{"formula": "ordered Hf0.5Ti0.5Se2", "sg": "R-3m", "case": "at 6 gigapascals", "xc": "GGA-PBEsol", "volume [Å³/atom]": 18.7}
{"formula": "BiAlO3", "sg": "I4/mcm", "xc": "SCAN", "hole mass (harmonic mean over directions) [m_e]": 1.538}
{"formula": "Fe2PtNi", "sg": "Pmmm", "case": "on the lattice of Fe2PtPd", "xc": "SCAN", "magnetic moment [μB/atom]": 1.81}
{"formula": "Mg2CdHgTe4", "sg": "Cm", "xc": "PBEsol+D3(BJ)", "calculated band gap [eV]": 1.00}
{"formula": "Si2CO6", "sg": "C222", "xc": "GGA-PBE", "remark": "without LO-TO splitting", "highest zone-center phonon [cm-1]": 1238}
{"formula": "SnGe13", "sg": "Cm", "case": "(010) plane strained biaxially by -2%", "xc": "GGA-PBE", "lattice constant a [Å]": 17.58, "lattice constant b [Å]": 4.174, "lattice constant c [Å]": 9.890, "density [g/cm³]": 5.243, "mean distance to the nearest neighbour [Å]": 2.474, "shortest distance from Sn to its first shell of neighbours [Å]": 2.604}
{"formula": "CoIrGe2Si2", "sg": "R-3m", "xc": "RPBE", "volume [Å³/atom]": 15.8}
{"formula": "ordered Ge0.75Si0.25O2", "sg": "R-3", "case": "(0001) plane strained biaxially by -2.4%", "xc": "HSE06@PBE", "calculated band gap [eV]": 3.74}
{"formula": "InB5N6", "sg": "P-62m", "case": "at 6 gigapascals", "xc": "r2SCAN+D3(BJ)", "change in volume [%]": -10.45}
{"formula": "Cd2PI", "sg": "R3m", "case": "+1.5% (0001) biaxial strain, out-of-plane dimension fixed", "xc": "GGA-PBEsol", "remark": "without LO-TO splitting", "highest zone-center phonon [cm-1]": 301}
{"formula": "Sc2Se2Te", "case": "sheet, +1.2% biaxial strain in its plane", "xc": "HSEsol", "ionization potential [eV]": 6.30}
{"formula": "chromium arsenide", "sg": "Pnma", "case": "(100) plane strained biaxially by -1.6%", "xc": "GGA-PBE", "longest distance from As to its first shell of neighbours [Å]": 2.560}
{"formula": "HfMoO5", "sg": "Pm", "xc": "GGA-PBE", "hole mass (harmonic mean over directions) [m_e]": 2.073}
{"formula": "In2Ga3AlP6", "sg": "Cm", "case": "uniaxial strain ε = -1.5% along [010]", "xc": "PET-OMAD-S (machine-learned potential)", "volume [Å³/atom]": 21.7}
{"formula": "Ba2TiSnO6", "sg": "P4/mmm", "case": "+2.4% uniaxial strain along [001], other dimensions held", "xc": "rigid-ion Morse (force field)", "energy relative to the unstrained cell [meV/atom]": 5.461, "uniaxial stress, positive in tension [GPa]": 5.218}
{"formula": "CaGeS2", "sg": "R-3m", "xc": "GGA-PBEsol", "volume [Å³/atom]": 21.1}